SeF (P1, triclinic) was studied in r2SCAN+rVV10, where its average volume of selenium atoms by Bader partitioning equals 25.0 Å^3 and its average volume of fluorine atoms by Bader partitioning equals 15.3 Å^3.
the Ba-Mg-Ga compound Ba₃MgGa₄ (Pmmn, orthorhombic) was studied in r²SCAN, where its average volume of barium atoms by Bader partitioning equals 32.4 Å^3, its average volume of magnesium atoms by Bader partitioning equals 10.4 Å^3 and its average volume of gallium atoms by Bader partitioning equals 35.3 Å^3.
Within r²SCAN, the V-Cu-Sn compound VCuSn₂ (P4/nmm, tetragonal) is found to have an average volume of vanadium atoms by Bader partitioning of 13.5 Å^3, an average volume of copper atoms by Bader partitioning of 14.8 Å^3 and an average volume of tin atoms by Bader partitioning of 23.1 Å^3.
C₄H₂Cl₂O₃ (P1̄, triclinic) was studied in r2SCAN+rVV10, where its average volume of carbon atoms by Bader partitioning equals 7.0 Å^3, its average volume of hydrogen atoms by Bader partitioning equals 3.6 Å^3, its average volume of oxygen atoms by Bader partitioning equals 15.0 Å^3 and its average volume of chlorine atoms by Bader partitioning equals 30.2 Å^3.
the potassium cerium actinium sulfide K₃Ce₂AcS₆ (C2/m, monoclinic) was studied in r2SCAN+rVV10, where its average volume of potassium atoms by Bader partitioning equals 21.5 Å^3, its average volume of cerium atoms by Bader partitioning equals 20.8 Å^3, its average volume of actinium atoms by Bader partitioning equals 24.9 Å^3 and its average volume of sulfur atoms by Bader partitioning equals 35.9 Å^3.
Within r²SCAN, Sc2ZrPt9 (P4/mmm) is found to have an average volume of scandium atoms by Bader partitioning of 9.2 Å^3, an average volume of zirconium atoms by Bader partitioning of 11.3 Å^3 and an average volume of platinum atoms by Bader partitioning of 17.9 Å^3.
C6H7IN2S (P-1) was studied in r2SCAN+rVV10, where its average volume of carbon atoms by Bader partitioning equals 9.8 Å^3, its average volume of hydrogen atoms by Bader partitioning equals 4.5 Å^3, its average volume of nitrogen atoms by Bader partitioning equals 15.1 Å^3, its average volume of sulfur atoms by Bader partitioning equals 31.6 Å^3 and its average volume of iodine atoms by Bader partitioning equals 52.5 Å^3.
Within r²SCAN, the niobium telluride Nb₃Te₄ (C2/m, monoclinic) is found to have an average volume of niobium atoms by Bader partitioning of 16.6 Å^3 and an average volume of tellurium atoms by Bader partitioning of 31.1 Å^3.